## O adsorbed at 4.4 per nm² on H-terminated Ge(110) (one H on each top Ge), removal of one surface atom as Ge(g), A = 1.36 nm² per surface cell
HSE06//r2SCAN+rVV10 results
remark: not checked against measurements; an upper bound
removal energy at the easiest site found, with any ligands taken from the surface: 6.64 eV

## clean (2×2) adatom-reconstructed Si(111) surface, with rest atoms, after uptake of 11.7 F atoms/nm², removal of one surface atom as SiF3(g), A = 1.53 nm² per surface cell
RPBE//r2SCAN+rVV10 results
remark: not checked against measurements; a rebuilt layer, which a real surface needn't reach; an upper bound
removal energy at the easiest site found, with any ligands taken from the surface: 2.52 eV

## hexagonal 4H-SiC(11-20), initially bare, with F adsorbed at 18.6 per nm², removal of one surface atom as SiF4(g), A = 1.07 nm² per surface cell
rev-vdW-DF2//r2SCAN+rVV10 results
remark: not checked against measurements; a rebuilt layer, which a real surface needn't reach; an upper bound
removal energy at the easiest site found, with any ligands taken from the surface: 1.01 eV